First-principles data

The (As_Si + S_O) complex in alpha-quartz SiO2 (charge +1, atom: O with 1 Si at 1.68 Å and 1 As at 1.69 Å, 1.7 Å from the defect) was studied in HSE06 ΔSCF on r2SCAN geometries (remark: such values missed their lab check), where its O 1s core-level shift (CLS) referenced to the ideal bulk crystal equals 1.75 eV.
An O atom (bonded to C and Si) of intact adsorbed (3-aminopropyl)triethoxysilane on hydroxylated monoclinic HfO2(-111), with 2.3 terminal OH and 2.3 bridging OH per nm² (coverage 0.76 per nm²) was studied in r2SCAN ΔSCF on r2SCAN+rVV10 geometries (remark: not checked against measurements; partly dissociated, with a bond stretched by over 18%; a bond of the surface opens), where its core-level O 1s binding-energy shift (relative to O bonded to C and Si in gaseous APTES) equals -0.83 eV, its initial-state part of the O 1s shift (relative to O bonded to C and Si in gaseous APTES) equals 0.31 eV and its final-state (screening) part of the O 1s shift (relative to O bonded to C and Si in gaseous APTES) equals -1.14 eV.